r2SCAN+U gives rhombohedral Li₂CoTeO₆ in R3̄ a maximum local magnetic moment of 1.02 μB, a magnetization of 0.00 T and an energy gain of the FM state over the most stable alternative spin configuration of -6 meV per magnetic atom.
r²SCAN gives NbRhSb in Pnma a maximum local magnetic moment of 0.46 μB, a magnetization of 0.00 T, a modulus of the electron spin polarization P(EF) of 0.0 % and an energy gain of the FM state over the most stable alternative spin configuration of -11 meV per magnetic atom.
r²SCAN gives La5DyAl2 in Amm2 (remark: 4f moments left out; the magnetic order is undecided) a maximum local magnetic moment of 0.06 μB, a magnetization of 0.02 T, a modulus of the electron spin polarization P(EF) of 1 % and an energy gain of the FM state over the most stable alternative spin configuration of 1 meV per magnetic atom.
r2SCAN+rVV10 gives ScNb2Al in Fm-3m a maximum local magnetic moment of 1.13 μB, a magnetization of 0.00 T, a modulus of the electron spin polarization P(EF) of 0.0 % and an energy gain of the FM state over the most stable alternative spin configuration of -70 meV per magnetic atom.
r²SCAN gives Cr2Fe3B4 in Immm a maximum local magnetic moment of 2.45 μB, a magnetization of 1.42 T, a modulus of the electron spin polarization P(EF) of 1 % and an energy gain of the FM state over the most stable alternative spin configuration of 6 meV per magnetic atom.
r2SCAN+rVV10 predicts that cubic CrSeI in F4̄3m has a maximum local magnetic moment of 2.98 μB, a magnetization of 0.43 T and an energy gain of the FM state over the most stable alternative spin configuration of 3.3 meV per magnetic atom.
r2SCAN+rVV10 gives TlFe3Te3 in P63/m a maximum local magnetic moment of 2.25 μB and a magnetization of 0.41 T.
r²SCAN gives hexagonal ScRh₂Be₃ in P6/mmm (remark: the magnetic order is undecided) a maximum local magnetic moment of 0.17 μB, a magnetization of 0.06 T, a modulus of the electron spin polarization P(EF) of 9 % and an energy gain of the FM state over the most stable alternative spin configuration of 3 meV per magnetic atom.